Simulation summary

aqueous-phase Zr–O bond scission by HF + H3O⁺ in the ZrO2 model cluster ZrF3-OZr(OH)3, 3 further explicit waters, etchant at 1 mol/L, its parts already together, a path on which the metal first binds the new group | LC-ωPBE-D3(BJ)/SMD//B3LYP-D4 (remark: this method missed its lab check; includes the metal's uptake of water; the metal may hold too few waters; forms with a further bridge, which can be much lower, were left out) | ΔG_TS1 referenced to the separate reactants (Zr–F bond making and H transfer, T = 25 °C): -103.3 kJ/mol | ΔG(INT) relative to isolated reactants (bond unbroken, new metal-bound group other than H₂O, T = 25 °C): -169.9 kJ/mol | Gibbs free energy of TS2 (Zr–O bond cleavage) relative to the separated reactants at 25 °C: -126.6 kJ/mol
Si-O bond breaking by F⁻(aq) in SiO2 modeled as a SiF3-OSiH3 cluster, 4 further explicit waters, etchant at 1 mol/L, associative path | ωB97M-V/SMD//B3LYP-D4 (remark: this method missed its lab check; no saddle was found, so a constrained structure stands in for it) | relative Gibbs energy of TS1 (Si-F formation, 25 °C, separated reactants taken as zero): 24.0 kJ/mol
aq. H2O2 oxidation of GeH(OH)2-SiH3 (Ge-Si bond, SiGe cluster model), 3 further explicit waters, etchant at 1 mol/L, multistep oxidation | r2SCAN-D4/SMD//B3LYP-D4 (remark: this method missed its lab check) | ΔG‡(TS1) relative to separated reactants (Si–O formation + 2 H transfers, 25 °C): 65.3 kJ/mol | free energy of INT1 (bond still intact) relative to isolated reactants at 25 °C: 56.5 kJ/mol
the aqueous cleavage of the Si-Si bond of SiF2-Si on an edge of a ten-atom cage cut from silicon and capped with H, as on a (100) face (a cluster model of silicon) by acid hydrolysis with H3O⁺, 3 further explicit waters, etchant at 1 mol/L, associative path | ωB97M-V/SMD//B3LYP-D4 (remark: this method missed its lab check; no saddle was found, so a constrained structure stands in for it; probably too high, as the hydronium must stay beside the bond) | relative Gibbs energy of TS1 (Si-O formation, 25 °C, separated reactants taken as zero): 69.6 kJ/mol | Gibbs energy of the third transition state relative to the separated reactants, Si-Si breaks, 25 °C: 131.5 kJ/mol
the aqueous cleavage of the Si-O bond of Si(OH)F2-OH by water (helped by H3PO4), 3 further explicit waters, etchant at 1 mol/L, associative path | r2SCAN-D4/SMD//B3LYP-D4 (remark: this method missed its lab check) | relative Gibbs energy of TS1 (Si-O formation, 25 °C, separated reactants taken as zero): 31.9 kJ/mol | Gibbs free energy of the first intermediate (adduct) relative to the separated reactants at 25 °C: 29.2 kJ/mol | relative Gibbs energy of TS2 (hydrogen transfer, 25 °C, separated reactants as zero): 25.2 kJ/mol | free energy of adduct intermediate IM3 with respect to the isolated reactants at 25 °C: 19.4 kJ/mol | G(TS4) − G(separated reactants) for Si-O cleavage at 25 °C: 25.0 kJ/mol | G(product complex) − G(separated reactants) at 25 °C: 2.2 kJ/mol
the aqueous cleavage of the Si-Si bond of Si(SiH3)2F-SiH3 (a cluster model of silicon) by HF2⁻ with NH4⁺, 3 further explicit waters, etchant at 1 mol/L, its parts already together, associative path | ωB97M-V/SMD//B3LYP-D4 (remark: this method missed its lab check; no saddle was found, so a constrained structure stands in for it) | ΔG_TS1 referenced to the separate reactants (Si–F bond making and H transfer, T = 25 °C): 50.4 kJ/mol
the aqueous oxidation of the Si-C bond of Si(OH)2F-CH3 (a cluster model of a low-k organosilicate) by H2SO5, 3 further explicit waters, etchant at 1 mol/L, its parts already together, multistep oxidation | PBE0-D3(BJ)/SMD//B3LYP-D4 (remark: this method missed its lab check; in ωB97M-V/SMD it lies below a neighboring minimum, so is no barrier from that side) | ΔG‡(TS1) relative to separated reactants (Si–O formation + 2 H transfers, 25 °C): 57.7 kJ/mol
aqueous-phase Si–H bond breaking induced by the NH2O⁻ ion in the Si native-oxide model cluster Si(OSiH3)(SiH3)2–H, 3 further explicit waters, etchant at 1 mol/L, associative path | LC-ωPBE-D3(BJ)/SMD//B3LYP-D4 (remark: this method missed its lab check) | ΔG_TS1 referenced to the separate reactants (Si–O bond making and H transfer, T = 25 °C): 14.4 kJ/mol | ΔG of the adduct intermediate with respect to the separate reactants at 25 °C: -18.7 kJ/mol | Gibbs energy change from the separated reactants to transition state 2 (Si–H bond scission accompanied by hydrogen transfer) at 25 °C: 48.0 kJ/mol | G(product complex) − G(separated reactants) at 25 °C: -70.2 kJ/mol
the aqueous cleavage of the Hf-O bond of Hf(OH)3-OTi(OH)3 (a cluster model of doped or mixed HfO2) by F⁻, 3 further explicit waters, etchant at 1 mol/L, a path on which the metal first binds the new group | ωB97M-V/SMD//B3LYP-D4 (remark: this method missed its lab check; includes the metal's uptake of water; the metal may hold too few waters; forms with a further bridge, which can be much lower, were left out) | relative Gibbs energy of TS1 (Hf-F formation, 25 °C, separated reactants taken as zero): -17.4 kJ/mol | ΔG(INT) relative to isolated reactants (bond unbroken, new metal-bound group other than H₂O, T = 25 °C): -76.6 kJ/mol | Gibbs free energy of TS2 (Hf–O bond cleavage) relative to the separated reactants at 25 °C: -16.0 kJ/mol | G(product complex) − G(separated reactants) at 25 °C: -48.6 kJ/mol
Si–As bond cleavage in SiF3–AsH2 (cluster model of As-doped Si) by aqueous OH⁻, 3 further explicit waters, etchant at 1 mol/L, associative path | ωB97M-V/C-PCM//B3LYP-D4 (remark: this method missed its lab check; no saddle was found, so a constrained structure stands in for it) | ΔG_TS1 referenced to the separate reactants (Si–O bond making and H transfer, T = 25 °C): 47.7 kJ/mol
the aqueous cleavage of the Si-Si bond of SiF3-SiH3 (a cluster model of silicon) by HF2⁻ with NH4⁺, 3 further explicit waters, etchant at 1 mol/L, its parts already together, associative path | ωB97M-V/SMD//B3LYP-D4 (remark: this method missed its lab check) | ΔG_TS1 referenced to the separate reactants (Si–F bond making and H transfer, T = 25 °C): 18.4 kJ/mol | Gibbs free energy of the first intermediate (adduct) relative to the separated reactants at 25 °C: -9.2 kJ/mol | ΔG(separated reactants → TS2) for Si–F bond formation with transfer of H at 25 °C: 10.1 kJ/mol | ΔG(separated reactants → adduct Int2) at 25 °C: -2.6 kJ/mol | Gibbs energy of the third transition state relative to the separated reactants (Si-Si breaks and H transfer, 25 °C): 48.8 kJ/mol | G(product complex) − G(separated reactants) at 25 °C: -157.3 kJ/mol
the aqueous cleavage of the Ge-Ge bond of GeH2(GeH3)-GeH3 (a cluster model of germanium) by water, 6 further explicit waters, in pure water, direct path with no adduct | r2SCAN-D4/SMD//B3LYP-D4 (remark: this method missed its lab check; no saddle was found, so a constrained structure stands in for it) | free energy of activation for step 1 (Ge-Ge bond rupture with Ge-O bond formation) relative to the separate reactants at 25 °C: 158.3 kJ/mol
the aqueous cleavage of the Si-H bond of Si(SiH3)2F-H (a cluster model of silicon) by OH⁻ with N(CH3)4⁺, 3 further explicit waters, etchant at 1 mol/L, its parts already together, associative path | ωB97M-V/C-PCM//B3LYP-D4 (remark: this method missed its lab check; no saddle was found, so a constrained structure stands in for it) | ΔG_TS1 referenced to the separate reactants (Si–O bond making and H transfer, T = 25 °C): 27.4 kJ/mol
GeH(GeH3)(OH)-GeH3 as a germanium cluster model, Ge-Ge bond oxidized by CH3CO3H(aq) with HF(aq), 3 further explicit waters, etchant at 1 mol/L, its parts already together, multistep oxidation | LC-ωPBE-D3(BJ)/SMD//B3LYP-D4 (remark: this method missed its lab check; the vibrations don't confirm a saddle) | ΔG_TS1 referenced to the separate reactants (Ge–O bond making and H transfer, T = 25 °C): 38.5 kJ/mol
cleavage of the Ge–Ge bond in the Ge cluster model GeH2(OH)-GeH3 by aqueous NH2O⁻, 3 further explicit waters, etchant at 1 mol/L, associative path | r2SCAN-D4/SMD//B3LYP-D4 (remark: this method missed its lab check; no saddle was found, so a constrained structure stands in for it) | relative Gibbs energy of TS1 (Ge-O formation, 25 °C, separated reactants taken as zero): 27.3 kJ/mol
the aqueous cleavage of the Zn-O bond of Zn(OH)(H2O)2-OSn(OH)3 (a cluster model of an oxide of In, Ga, Zn or Sn, such as IGZO or ITO) by H3PO4, 3 further explicit waters, etchant at 1 mol/L, a path on which the metal first binds the new group | ωB97M-V/C-PCM//B3LYP-D4 (remark: this method missed its lab check; a structure keeps a stray imaginary mode; includes the metal's uptake of water; the metal may hold too few waters; forms with a further bridge, which can be much lower, were left out) | relative Gibbs energy of TS1 (Zn-O formation, 25 °C, separated reactants taken as zero): -132.6 kJ/mol
wet chemical oxidation of the Si-Si bond in silicon (cluster model SiH(SiH3)F-SiH3) by aqueous ClO⁻, 3 further explicit waters, etchant at 1 mol/L, multistep oxidation | DLPNO-CCSD(T)/CBS//B3LYP-D4 plus ωB97M-V/SMD solvation (remark: this method missed its lab check; no saddle was found, so a constrained structure stands in for it) | relative Gibbs energy of TS1 (Si-O formation, 25 °C, separated reactants taken as zero): 39.6 kJ/mol
cleavage of the Si–Si bond in the Si cluster model Si(SiH3)F2-SiH3 by aqueous HF2⁻, 2 further explicit waters, etchant at 1 mol/L, associative path | PBE0-D3(BJ)/SMD//B3LYP-D4 (remark: this method missed its lab check; in ωB97M-V/SMD it lies below a neighboring minimum, so is no barrier from that side) | relative Gibbs energy of TS1 (Si-F formation, 25 °C, separated reactants taken as zero): 27.4 kJ/mol | Gibbs free energy at 25 °C of the 3rd activated complex (Si-O bond making plus 3 hydrogen transfers) minus that of the isolated reactants: 57.8 kJ/mol
aqueous Si(OH)3-F + H2O reaction (Si-F cleavage), no further explicit waters, etchant at 1 mol/L, associative path | r2SCAN-D4/SMD//B3LYP-D4 (remark: this method missed its lab check; in ωB97M-V/SMD it lies below a neighboring minimum, so is no barrier from that side) | relative Gibbs energy of TS1 (Si-O formation, 25 °C, separated reactants taken as zero): 33.9 kJ/mol